Calculations on the point defect Au_{Zn} (site 4 of 5) in Zn5MgS3Se3 (Cm) (1 in every 15 substituted) with SevenNet-l3i5 (machine-learned potential) yield a substitution energy E_sub of 2.00 eV. With DFT (PBEsol), we obtain for the point defect S_{P} in Ni2PO5 (Fddd) (1 in every 4 substituted) a substitution energy E_sub of 3.39 eV. With hybrid DFT (HSE06), we obtain for the point defect Si_{Ge} in IrGe2 (Fm-3m) (1 in every 16 substituted) a substitution energy E_sub of -0.35 eV. Calculations on the point defect Bi_{Sn} in Sn2CdTe3 (I4/mmm) (1 in every 10 substituted) with DFT-LDA (remark: doubtful: it includes the strain energy of another functional's geometry) yield a substitution energy E_sub of 0.23 eV. Calculations on the point defect In_{Ge} (next to 2 Ni, 2 Pt and 6 Ti) in NiPt2Ti3Ge3 (Imm2) (1 in every 12 substituted) with MACE-MPA-0 (machine-learned potential) yield a substitution energy E_sub of 0.93 eV. With rev-vdW-DF2, we obtain for the point defect As_{Te} in a sheet of Ga2S2Te (1 in every 12 substituted) (remark: doubtful: it includes the strain energy of another functional's geometry) a substitution energy E_sub of 0.14 eV. With DFT (r2SCAN), we obtain for the point defect C_{P} in Ag3PS4 (Pmn2_1) (1 in every 4 substituted) a substitution energy E_sub of 3.28 eV. Calculations on the point defect Ta_{Nb} in MoWNbS6 (P3m1) (1 in every 4 substituted) with optB88-vdW (remark: doubtful: it includes the strain energy of another functional's geometry) yield a substitution energy E_sub of -0.19 eV. Calculations on the point defect Ni_{Pt} (8-fold site) in Pt3YAs (I4mm) (1 in every 15 substituted) with hybrid DFT (HSE06) yield a substitution energy E_sub of 0.55 eV. With DFT (PBEsol), we obtain for the point defect Nb_{V} (next to 1 S and 5 Se) in V2Mo2S5Se3 (Pm) (1 in every 4 substituted) (remark: doubtful: it includes the strain energy of another functional's geometry) a substitution energy E_sub of -0.21 eV. With hybrid DFT (HSE06), we obtain for the point defect Ga_{Zn} in Zn3Cu2Sc3 (P-62m) (1 in every 9 substituted) a substitution energy E_sub of -0.65 eV. With rVV10, we obtain for the point defect Cl_{Se} (site 3 of 7) in Ga7InTeSe7 (P3m1) (1 in every 21 substituted) a substitution energy E_sub of 0.26 eV. Calculations on the point defect Pd_{Ir} in BiGaIr2Nb2 (Fdd2) (1 in every 8 substituted) with SevenNet-l3i5 (machine-learned potential) yield a substitution energy E_sub of 0.29 eV. With DFT (PBEsol), we obtain for the point defect Pb_{Al} (site 2 of 3) in Al6Cu6Ti (C2/m) (1 in every 12 substituted) a substitution energy E_sub of 1.85 eV. Calculations on the point defect Cu_{Pt} in Cr3Si-type PtTa3 (1 in every 8 substituted) with r2SCAN+SOC (remark: doubtful: it includes the strain energy of another functional's geometry) yield a substitution energy E_sub of 2.12 eV. Calculations on the point defect Ag_{Ni} in Ni2Mg (Fd-3m) (1 in every 16 substituted) with DFT (r2SCAN) yield a substitution energy E_sub of 0.82 eV. With DFT-LDA, we obtain for the point defect Be_{Ga} (2-fold site) in Ga3Fe (P4_2/mnm) (1 in every 24 substituted) (remark: doubtful: it includes the strain energy of another functional's geometry) a substitution energy E_sub of 1.18 eV. With SevenNet-l3i5 (machine-learned potential), we obtain for the point defect Ga_{Hg} in Hg2MgS3 (Imm2) (1 in every 10 substituted) a substitution energy E_sub of -0.96 eV. With DFT (r2SCAN), we obtain for the point defect Sb_{Ge} in AlMo4GeC2 (P-6m2) (1 in every 4 substituted) a substitution energy E_sub of 0.92 eV. With OFR2, we obtain for the point defect Nb_{Zr} in ZrHf2C2 (R-3m) (1 in every 7 substituted) (remark: doubtful: it includes the strain energy of another functional's geometry) a substitution energy E_sub of 0.40 eV. With PET-OMat-S (machine-learned potential), we obtain for Te substituting for B in Ga3BAs4 (P1) (1 in 4) a substitution energy E_sub of 0.62 eV. With DFT (r2SCAN), we obtain for the point defect Ni_{Co} (next to 5 Co, 1 Ru and 8 Si) in Co4RuSi5 (P4/mmm) (1 in every 16 substituted) a substitution energy E_sub of 0.07 eV. Calculations on the point defect Ga_{Hg} in Hg2CdS3 (C2) (1 in every 8 substituted) with r2SCAN+D3(BJ) yield a substitution energy E_sub of 0.15 eV. With r2SCAN+SOC, we obtain for the point defect Sb_{Se} (site 4 of 6) in a sheet of WZrPdSe6 (1 in every 18 substituted) (remark: doubtful: it includes the strain energy of another functional's geometry) a substitution energy E_sub of 0.62 eV.